Compound  Space group  Case  Functional  Remark  Result
monoclinic zirconia  P2<sub>1</sub>/c, no. 14  pair made of a substitutional gallium impurity at the zirconium site and a substitutional chlorine impurity at the oxygen site (GaZr–ClO), lowest formation energy configuration for each q  DD-r2SCAN  not checked against measurements  relaxation volume for q = -2, E<sub>F</sub> at the VBM 9.3 Å3; relaxation volume ΔV<sub>rel</sub> of the -2 charge state, Fermi energy at the conduction band edge 8.7 Å3; strain derivative of the defect formation energy, dE_f/dε, for biaxial tension in the (001) plane, q = -2, E<sub>F</sub> at the VBM -144 meV/%; linear coefficient of E<sub>f</sub>(ε) for uniaxial stress in the [100] direction, ε > 0 in tension, charge state -2, ε<sub>F</sub> at the VBM -70 meV/%
cassiterite (tin dioxide)  -  substitutional scandium impurity at the tin site (ScSn), lowest formation energy configuration for each q  hybrid DFT (HSE06)  not checked against measurements  relaxation volume for q = -1, E<sub>F</sub> at the VBM 2.4 Å3; relaxation volume ΔV<sub>rel</sub> of the -1 charge state, Fermi energy at the conduction band edge -6.4 Å3; strain derivative of the defect formation energy, dE_f/dε, for biaxial tension in the (001) plane, q = -1, E<sub>F</sub> at the VBM -43 meV/%; linear coefficient of E<sub>f</sub>(ε) for uniaxial stress in the [100] direction, ε > 0 in tension, charge state -1, ε<sub>F</sub> at the VBM -9 meV/%
monoclinic hafnium oxide  -  pair made of a substitutional titanium impurity at the hafnium site and a substitutional sulfur impurity at the oxygen site (TiHf–SO), lowest formation energy configuration for each q  DFT (r2SCAN)  not checked against measurements  relaxation volume for q = -2, E<sub>F</sub> at the VBM 6.1 Å3; relaxation volume ΔV<sub>rel</sub> of the -2 charge state, Fermi energy at the conduction band edge 4.3 Å3
β-gallium oxide  -  pair made of the gallium vacancy and a substitutional titanium impurity at the gallium site (VGa–TiGa), lowest formation energy configuration for each q  DFT (r2SCAN)  the spin is unsure; not checked against measurements  relaxation volume for q = +1, E<sub>F</sub> at the VBM -0.6 Å3; relaxation volume ΔV<sub>rel</sub> of the +1 charge state, Fermi energy at the conduction band edge 6.7 Å3
iridium monosilicide (IrSi)  Pnma, no. 62  interstitial phosphorus atom (P<sub>i</sub>), ground-state site, kick-out geometry with P on the Si site, P neighbors: 6 Ir and 2 Si, matrix Si shifted off-lattice  DFT (r2SCAN)  rough, from a coarse k-mesh  relaxation volume 13.8 Å3
gallium phosphide (GaP)  -  pair made of a substitutional silicon impurity at the gallium site and a substitutional silicon impurity at the gallium site (SiGa–SiGa), lowest formation energy configuration for each q  hybrid DFT (HSE06)  not checked against measurements  relaxation volume for q = +1, E<sub>F</sub> at the VBM -6.6 Å3; relaxation volume ΔV<sub>rel</sub> of the +1 charge state, Fermi energy at the conduction band edge -9.8 Å3; (dE_f/dε_∥)_min over orientations, (001) biaxial strain, tension positive, q = +1, E<sub>F</sub> = E<sub>VBM</sub> -44 meV/%; (dE_f/dε_∥)_max over orientations, (001) biaxial strain, tension positive, q = +1, E<sub>F</sub> = E<sub>VBM</sub> 84 meV/%; strain derivative of the defect formation energy for uniaxial stress along [110] (tensile strain positive), charge state +1, E<sub>F</sub> at the VBM, minimum over defect orientations -87 meV/%; upper limit over orientations of the formation energy vs. tensile strain slope, uniaxial stress along [110], charge +1, Fermi energy at the valence band edge 43 meV/%
gallium arsenide (GaAs)  -  pair made of the gallium vacancy and a substitutional sulfur impurity at the arsenic site (VGa–SAs), lowest formation energy configuration for each q  hybrid DFT (HSE06)  the spin is unsure  relaxation volume in charge state 0 -14.1 Å3; slope of the defect formation energy versus biaxial strain in the (001) plane (tensile positive) for charge state 0 73 meV/%; strain derivative of the defect formation energy for uniaxial stress along [110] (tensile strain positive), charge state 0, minimum over defect orientations 3 meV/%; maximum ∂E<sub>form</sub>/∂ε over orientations, uniaxial tension along [110] with lateral relaxation, charge state 0 68 meV/%
4H-SiC  P63mc  B on Si's site next to Sc on Si's site, in its lowest form at each charge  hybrid DFT (HSE06)  the pair may not be bound; not checked against measurements  relaxation volume for q = -2, E<sub>F</sub> at the VBM 3.7 Å3; relaxation volume ΔV<sub>rel</sub> of the -2 charge state, Fermi energy at the conduction band edge 3.0 Å3; strain derivative of the defect formation energy, dE_f/dε, for biaxial tension in the (001) plane, q = -2, E<sub>F</sub> at the VBM -103 meV/%; strain derivative of the defect formation energy for uniaxial stress along [100] (tensile strain positive), charge state -2, E<sub>F</sub> at the VBM, minimum over defect orientations -46 meV/%; upper limit over orientations of the formation energy vs. tensile strain slope, uniaxial stress along [100], charge -2, Fermi energy at the valence band edge -31 meV/%
hexagonal lanthanum oxide  -  pair made of a substitutional germanium impurity at the lanthanum site and a substitutional fluorine impurity at the oxygen site (GeLa–FO), lowest formation energy configuration for each q  hybrid DFT (HSE06)  not checked against measurements  relaxation volume in charge state 0 5.3 Å3; slope of the defect formation energy versus biaxial strain in the (001) plane (tensile positive) for charge state 0 14 meV/%; strain derivative of the defect formation energy for uniaxial stress along [100] (tensile strain positive), charge state 0, minimum over defect orientations -9 meV/%; maximum ∂E<sub>form</sub>/∂ε over orientations, uniaxial tension along [100] with lateral relaxation, charge state 0 12 meV/%
zirconium disilicide (ZrSi<sub>2</sub>)  Cmcm, no. 63  boron diffusing interstitially, kick-out configuration with B in place of Si at the energy minimum, taken at the highest saddle for 3D migration, with 3 Si and 3 Zr around B  DFT (r2SCAN)  rough, from a coarse k-mesh  relaxation volume 10.9 Å3
cubic boron nitride  -  pair made of a substitutional sulfur impurity at the nitrogen site and a substitutional oxygen impurity at the nitrogen site (SN–ON), lowest formation energy configuration for each q  hybrid DFT (HSE06)  not checked against measurements  relaxation volume in charge state 0 12.9 Å3; lower bound over defect orientations of the formation energy change per unit tensile biaxial strain in the (001) plane, defect charge 0 -607 meV/%; upper bound over defect orientations of the formation energy change per unit tensile biaxial strain in the (001) plane, defect charge 0 -302 meV/%; strain derivative of the defect formation energy for uniaxial stress along [110] (tensile strain positive), charge state 0, minimum over defect orientations -451 meV/%; maximum ∂E<sub>form</sub>/∂ε over orientations, uniaxial tension along [110] with lateral relaxation, charge state 0 -139 meV/%
W  Pm-3n  B trapped at a vacancy, the lowest of the inequivalent W sites, B next to 8 W  DFT (r2SCAN)  rough, from a coarse k-mesh  relaxation volume -5.2 Å3
zinc-blende InP  F-43m  S on P's site next to interstitial H, in its lowest form at each charge  hybrid DFT (HSE06)  -  relaxation volume in charge state 0 6.1 Å3; slope of the defect formation energy versus biaxial strain in the (001) plane (tensile positive) for charge state 0 -24 meV/%; strain derivative of the defect formation energy for uniaxial stress along [110] (tensile strain positive), charge state 0, minimum over defect orientations -16 meV/%; maximum ∂E<sub>form</sub>/∂ε over orientations, uniaxial tension along [110] with lateral relaxation, charge state 0 -8 meV/%
silicon (Si)  -  pair made of substitutional tin and substitutional selenium (SnSi–SeSi), lowest formation energy configuration for each q  DD-r2SCAN  -  relaxation volume for q = +1, E<sub>F</sub> at the VBM 16.4 Å3; relaxation volume ΔV<sub>rel</sub> of the +1 charge state, Fermi energy at the conduction band edge 13.6 Å3; strain derivative of the defect formation energy, dE_f/dε, for biaxial tension in the (001) plane, q = +1, E<sub>F</sub> at the VBM -128 meV/%; strain derivative of the defect formation energy for uniaxial stress along [110] (tensile strain positive), charge state +1, E<sub>F</sub> at the VBM, minimum over defect orientations -73 meV/%; upper limit over orientations of the formation energy vs. tensile strain slope, uniaxial stress along [110], charge +1, Fermi energy at the valence band edge -47 meV/%
α-alumina  R-3c, no. 167  pair made of an interstitial hydrogen atom and a substitutional zirconium impurity at the aluminum site (H<sub>i</sub>–Zr<sub>Al</sub>), lowest formation energy configuration for each q  hybrid DFT (HSE06)  not checked against measurements  relaxation volume in charge state 0 13.1 Å3; slope of the defect formation energy versus biaxial strain in the (001) plane (tensile positive) for charge state 0 -434 meV/%; strain derivative of the defect formation energy under uniaxial tension along [100], charge state 0 -152 meV/%
gallium antimonide (GaSb)  -  pair made of a substitutional zinc impurity at the gallium site and a substitutional tellurium impurity at the antimony site (ZnGa–TeSb), lowest formation energy configuration for each q  DFT (r2SCAN)  not checked against measurements  relaxation volume in charge state 0 1.2 Å3; slope of the defect formation energy versus biaxial strain in the (001) plane (tensile positive) for charge state 0 -4 meV/%; strain derivative of the defect formation energy for uniaxial stress along [110] (tensile strain positive), charge state 0, minimum over defect orientations -3 meV/%; maximum ∂E<sub>form</sub>/∂ε over orientations, uniaxial tension along [110] with lateral relaxation, charge state 0 -1 meV/%